Relaxed structures from a DFT study of Al substituting for Mo at the coincidence interface of tetragonal MoSi2(110) with two sheets of graphene

They can include metastable forms and reference structures, such as a clean host or a free molecule. Learned potentials proposed many of the starting structures, and made any amorphous part.

A periodic cell (C52Mo24Si48), relaxed in r2SCAN+rVV10 with the first 38 atoms held:
124
Lattice="9.0194 0 0 4.4882 7.8234 0 0.1431 -0.2157 21.3268" pbc="T T T"
C 0.229 -0.022 15.705
C 7.858 0.377 15.692
C 2.656 0.578 15.69
C 1.267 0.98 15.689
C 5.082 1.182 15.696
C 3.694 1.58 15.695
C 7.508 1.781 15.691
C 6.119 2.185 15.692
C 9.935 2.381 15.688
C 8.547 2.784 15.687
C 3.344 2.985 15.715
C 10.973 3.387 15.701
C 5.771 3.59 15.687
C 4.384 3.991 15.701
C 8.198 4.189 15.678
C 6.811 4.592 15.677
C 10.623 4.79 15.678
C 9.237 5.19 15.684
C 4.03 5.392 15.701
C 11.661 5.792 15.689
C 6.461 5.994 15.694
C 5.07 6.396 15.718
C 8.884 6.595 15.711
C 7.495 6.999 15.694
C 11.312 7.197 15.695
C 9.923 7.601 15.713
Si 2.821 0.325 19.046
Si 11.767 5.507 19.044
Si 7.336 0.313 19.058
Si 5.017 1.593 19.059
Si 9.534 1.587 19.059
Mo 2.789 2.919 19.106
Mo 7.305 2.905 19.115
Si 5.071 4.234 19.056
Si 9.578 4.234 19.067
Si 7.263 5.503 19.064
Mo 5.035 6.819 19.105
Mo 9.533 6.828 19.109
Si 2.66 0.523 2.23
Si 7.17 0.522 2.231
Si 4.897 1.819 2.23
Si 9.408 1.818 2.231
Mo 2.646 3.127 2.23
Mo 7.156 3.126 2.23
Si 4.904 4.434 2.231
Si 9.415 4.434 2.232
Si 7.142 5.73 2.232
Si 11.652 5.73 2.231
Mo 4.891 7.037 2.23
Mo 9.4 7.038 2.229
Mo 3.78 1.169 4.489
Mo 8.289 1.17 4.489
Si 1.528 2.478 4.488
Si 6.038 2.478 4.489
Si 3.765 3.773 4.488
Si 8.275 3.774 4.489
Mo 6.023 5.082 4.49
Mo 10.534 5.081 4.489
Si 3.772 6.39 4.489
Si 8.282 6.389 4.489
Si 6.009 7.685 4.489
Si 10.519 7.685 4.488
Mo 2.647 3.125 6.73
Mo 7.157 3.125 6.732
Mo 4.889 7.039 6.733
Mo 9.402 7.035 6.731
Si 2.67 0.525 6.768
Si 7.18 0.527 6.771
Si 4.89 1.812 6.767
Si 9.4 1.814 6.771
Si 4.912 4.439 6.769
Si 9.423 4.438 6.772
Si 7.133 5.723 6.77
Si 11.644 5.724 6.772
Mo 3.785 1.161 8.929
Mo 8.291 1.177 8.939
Mo 6.016 5.084 8.936
Mo 10.536 5.077 8.94
Si 1.552 2.491 8.99
Si 6.058 2.489 8.982
Si 3.745 3.76 8.984
Si 8.25 3.765 9.002
Si 3.79 6.405 9.002
Si 8.303 6.393 8.988
Si 5.988 7.674 8.989
Si 10.504 7.669 8.987
C 8.891 1.228 12.345
C 10.616 4.638 12.343
C 5.412 4.838 12.346
C 6.45 5.844 12.347
C 4.035 0.024 12.369
C 2.646 0.428 12.368
C 6.462 0.624 12.369
C 5.074 1.027 12.373
C 7.5 1.629 12.356
C 2.298 1.833 12.373
C 9.93 2.233 12.359
C 4.725 2.432 12.38
C 3.338 2.835 12.381
C 7.151 3.033 12.377
C 5.764 3.433 12.372
C 9.576 3.635 12.357
C 8.188 4.035 12.369
C 2.988 4.237 12.365
C 4.022 5.241 12.365
C 7.839 5.441 12.364
C 10.263 6.044 12.354
C 8.873 6.443 12.369
C 12.691 6.644 12.369
C 11.302 7.046 12.37
C 6.097 7.248 12.364
C 4.71 7.647 12.365
Mo 3.92 0.957 21.313
Mo 8.432 0.953 21.314
Si 1.679 2.269 21.275
Si 6.189 2.267 21.277
Si 3.899 3.555 21.275
Si 8.409 3.553 21.279
Mo 6.166 4.867 21.316
Mo 10.676 4.867 21.314
Si 3.923 6.179 21.273
Si 8.432 6.181 21.277
Si 6.144 7.465 21.274
Si 10.652 7.466 21.275

A slab (AlC52Mo23Si48), relaxed in r2SCAN+rVV10 with the first 38 atoms held:
124
Lattice="9.0194 0 0 4.4882 7.8234 0 0 0 30.99" pbc="T T F"
C 7.858 0.377 9.85
C 2.656 0.578 9.848
C 1.267 0.98 9.848
C 7.508 1.781 9.849
C 9.935 2.381 9.847
C 8.547 2.784 9.845
C 5.771 3.59 9.845
C 8.198 4.189 9.836
C 6.811 4.592 9.836
C 10.623 4.79 9.837
C 9.237 5.19 9.842
C 11.661 5.792 9.847
C 5.082 1.182 9.855
C 3.694 1.58 9.854
C 6.119 2.185 9.851
C 3.344 2.985 9.873
C 1.954 3.387 9.86
C 4.384 3.991 9.859
C 4.03 5.392 9.86
C 6.461 5.994 9.852
C 5.07 6.396 9.876
C 8.884 6.595 9.87
C 7.495 6.999 9.852
C 11.312 7.197 9.853
C 9.923 7.601 9.871
C 4.717 7.801 9.863
Si 2.821 0.325 13.205
Si 7.336 0.313 13.216
Si 5.017 1.593 13.217
Si 9.534 1.587 13.218
Si 5.071 4.234 13.215
Si 9.578 4.234 13.225
Si 7.263 5.503 13.223
Si 11.767 5.507 13.202
Mo 2.789 2.919 13.265
Mo 7.305 2.905 13.273
Mo 5.035 6.819 13.263
Mo 9.533 6.828 13.267
C 4.099 0.169 6.485
C 2.711 0.57 6.485
C 6.526 0.77 6.485
C 5.137 1.172 6.485
C 8.952 1.372 6.485
C 7.564 1.774 6.485
C 2.36 1.974 6.486
C 9.991 2.376 6.485
C 4.786 2.576 6.485
C 3.398 2.977 6.486
C 7.213 3.178 6.484
C 5.825 3.579 6.485
C 9.64 3.779 6.484
C 8.251 4.181 6.484
C 3.047 4.381 6.486
C 10.678 4.783 6.485
C 5.473 4.983 6.485
C 4.085 5.385 6.486
C 7.9 5.585 6.485
C 6.512 5.986 6.485
C 10.327 6.186 6.486
C 8.938 6.588 6.486
C 12.753 6.788 6.486
C 11.365 7.19 6.486
C 6.161 7.39 6.485
C 4.772 7.792 6.486
Si 1.679 2.27 15.432
Si 6.191 2.269 15.431
Si 3.898 3.557 15.432
Si 8.409 3.554 15.434
Si 3.922 6.18 15.428
Si 8.432 6.182 15.434
Si 6.141 7.465 15.428
Si 10.652 7.465 15.432
Mo 3.92 0.958 15.474
Mo 8.432 0.954 15.476
Mo 6.165 4.867 15.478
Mo 10.676 4.868 15.475
Si 2.802 0.308 17.703
Si 7.314 0.307 17.715
Si 5.04 1.605 17.703
Si 9.549 1.604 17.715
Mo 2.787 2.915 17.723
Mo 7.3 2.913 17.718
Si 5.047 4.221 17.715
Si 9.558 4.221 17.717
Si 7.284 5.514 17.716
Si 11.793 5.515 17.716
Mo 5.031 6.822 17.718
Mo 9.544 6.822 17.722
Mo 3.921 0.956 19.96
Mo 8.431 0.956 19.98
Si 1.668 2.265 19.976
Si 6.189 2.27 19.955
Si 3.907 3.562 19.976
Si 8.415 3.559 19.98
Mo 6.166 4.868 19.98
Mo 10.675 4.868 20
Si 3.916 6.177 19.979
Si 8.424 6.174 19.976
Si 6.141 7.466 19.955
Si 10.663 7.47 19.976
Si 2.793 0.303 22.149
Si 5.05 1.61 22.149
Mo 7.279 2.901 22.225
Mo 5.052 6.835 22.225
Si 7.323 0.309 22.265
Si 9.54 1.603 22.265
Mo 2.802 2.888 22.252
Si 5.053 4.228 22.265
Si 9.561 4.222 22.26
Si 7.278 5.508 22.265
Si 11.79 5.513 22.26
Mo 9.528 6.848 22.252
Al 3.921 0.956 24.387
Mo 8.431 0.956 24.407
Mo 6.165 4.868 24.407
Mo 10.675 4.868 24.394
Si 6.238 2.298 24.517
Si 1.599 2.35 24.542
Si 8.388 3.543 24.529
Si 3.868 3.664 24.542
Si 8.463 6.072 24.542
Si 3.943 6.193 24.528
Si 6.093 7.438 24.517
Si 10.732 7.386 24.542
